{"formula": "Ta-Cu-Zn compound TaCuZn₂", "sg": "P4/mmm, no. 123", "case": "(110) surface, 5.9 Å thick film", "xc": "DFT-PBEsol", "D(E) averaged from about 0.2 eV below to about 0.2 eV above EF [states/eV per atom]": 0.556}
{"formula": "Mo2VSnS8", "sg": "P3m1", "case": "Bi substituting for Mo (site 1 of 2), 1 in 6", "xc": "DFT-HSE06", "D(E) averaged from about 0.4 eV below to about 0.4 eV above EF [states/eV per atom]": 0.130, "spin polarisation of the electronic states near the Fermi level [%]": 3.64, "highest spin magnetic moment among all atomic sites [μ_B]": 1.228}
{"formula": "Zn5TeS2Se2", "sg": "P1", "xc": "PET-MAD-S 1.6 (machine-learned potential)", "bulk modulus K [GPa]": 62}
{"formula": "Co-Al compound CoAl₃", "sg": "P-1, no. 2", "case": "neutral Al monovacancy (site 5 of 7), 32-atom supercell", "xc": "DFT-HSE06", "D(E) averaged from about 0.4 eV below to about 0.4 eV above EF [states/eV per atom]": 0.269}
{"formula": "HfSnSi₂O₈", "sg": "Cmmm, no. 65", "case": "neutral Hf-on-Si antisite, relative to the pure elements, supercell of 24 atoms", "xc": "DFT-PBEsol", "ΔEf [eV]": -1.99}
{"formula": "In-Bi compound InBi", "sg": "P4/nmm, no. 129", "case": "(101) surface, 3.5 Å thick film", "xc": "vdW-DF3-opt1", "calculated band gap [eV]": 0.00}
{"formula": "Ge8Si5C3", "sg": "Cm", "xc": "GAM", "D(E) averaged from about 0.4 eV below to about 0.4 eV above EF [states/eV per atom]": 0.083}
{"formula": "nickel silicide (NiSi)", "case": "(001)-oriented slab, roughly 8 Å in thickness, outermost Ni sites occupied by Co", "xc": "DFT-PBEsol", "avg. NN distance rNN [Å]": 2.243, "vertical distance between the top and bottom atoms [Å]": 6.625, "nearest-neighbour separation between a substitutional atom and the host film [Å]": 2.211}
{"formula": "Ca4AuGa3", "sg": "Pmm2", "case": "neutral Au-on-Ga antisite (site 2 of 3), 32-atom cell, from the pure elements", "xc": "DFT-PBEsol", "ΔEf [eV]": -0.43}
{"formula": "CuBC₄N₄", "sg": "P-43m, no. 215", "case": "substitutional Ta on the Cu site, on 1 of 4 sublattice sites", "xc": "DFT-r2SCAN", "a [Å]": 5.412, "average distance from the impurity site to the 4 nearest atoms [Å]": 1.990, "change in average atomic volume [%]": 1.519}
{"formula": "Y-Au-Pb compound Y₂Au₂Pb", "sg": "P4₂/mnm, no. 136", "xc": "DFT-r2SCAN", "E_form [eV atom⁻¹]": -0.90}
{"formula": "Pd4GeSi3", "sg": "Pm", "case": "Sn substituting for Si (site 3 of 3), 1 in 12", "xc": "DFT-r2SCAN", "substitution energy [eV]": 0.28}
{"formula": "LiTaCoAl", "sg": "F-43m", "xc": "TASK", "calculated direct band gap [eV]": 1.708}
{"formula": "ordered Ta₂Ge₀.₅Si₀.₅", "case": "(101)-oriented slab, roughly 8 Å in thickness, outermost Ge sites occupied by Pd", "xc": "DFT-r2SCAN", "electron work function [eV]": 4.32}
{"formula": "La-Ag-Zn compound La₃Ag₅Zn₆", "sg": "C2/m, no. 12", "case": "neutral Zn monovacancy (8-fold site), 28-atom supercell", "xc": "DFT-r2SCAN", "D(E) averaged from about 0.4 eV below to about 0.4 eV above EF [states/eV per atom]": 0.592}
{"formula": "V-Mn-Al compound VMn₂Al₅", "sg": "I4/mmm, no. 139", "case": "substitutional Re on the Mn site, on 1 of 8 sublattice sites", "xc": "DFT-PBEsol", "D(E) averaged from about 0.4 eV below to about 0.4 eV above EF [states/eV per atom]": 0.546, "spin polarisation of the electronic states near the Fermi level [%]": -19.88, "net magnetic moment of the simulation cell (spin only) [μ_B]": 15.7, "highest spin magnetic moment among all atomic sites [μ_B]": 2.304}